Q: What does r²SCAN give for N_O in m-HfO2 (on the O site with 3 Hf neighbours at a mean 2.08 Å, net spin 1 μB at charge +4 and 0 μB at charge +3, in a metastable form at charge +3) (remark: it has rearranged away from the named sites; one charge is never the lowest (negative U))?
A: The total mass-weighted distortion ΔQ (+4/+3) is 3.39 amu^½ Å and the largest atomic displacement between the +4 and +3 charge states is 0.32 Å.

Q: What does r²SCAN give for Ir_i in Si-I (net spin 0 μB at charge +1 and 1 μB at charge 0) (remark: the spin is unsure)?
A: The total mass-weighted distortion ΔQ (+1/0) is 1.93 amu^½ Å and the largest atomic displacement between the +1 and 0 charge states is 0.11 Å.